Simulation summary

## amorphous InGaZnO4 of low density (5.24 g/cm³), In atom (bonded to 4 O; 1.81 Å from the defect) at an O vacancy (charge +2; the missing O was bonded to 1 In, 1 Ga and 1 Zn; nearest metals In at 1.8 Å, Zn at 2.1 Å, Ga at 2.5 Å, Zn at 2.8 Å and Zn at 3.1 Å)
LAK on r2SCAN geometries results
remark: such values missed their lab check, which had only other elements; a learned potential made the glass; includes a lasting rearrangement of the glass
¹¹⁵In nuclear quadrupole coupling constant (C_Q): -145 MHz